DFT results

With r2SCAN+U+rVV10, we obtain for MnSb₂F₈ (C2/m) (remark: has imaginary modes) a most negative vibrational frequency of the lattice of -19 cm-1, a maximum phonon wavenumber of 589 cm-1 and a maximum longitudinal phonon frequency at the Gamma point of 589 cm-1.
With r2SCAN+U, we obtain for CuCoCrO₄ (P4₁22) a u_rms of Cu along c at 298 K of 0.140 angstrom, a square root of the mean-square displacement (MSD) of Cu along an axis normal to c at 298 K of 0.067 angstrom, a u_rms of Co along c at 298 K of 0.055 angstrom, a square root of the mean-square displacement (MSD) of Co along an axis normal to c at 298 K of 0.052 angstrom, a u_rms of Cr along c at 298 K of 0.059 angstrom and a square root of the mean-square displacement (MSD) of Cr along an axis normal to c at 298 K of 0.057 angstrom.
With r2SCAN meta-GGA, we obtain for Ba₂IrNbO₆ (Fm3̄m) an atomic volume of 13.3 Å^3/atom.
With HSE06 with spin–orbit coupling, we obtain for YSc₅N₆ (C2/m) an undoped electrical conductivity over relaxation time at 600 K of 0.00089 ×10¹⁸ per Ω m s and an undoped electrical conductivity over relaxation time at 900 K of 0.036 ×10¹⁸ per Ω m s.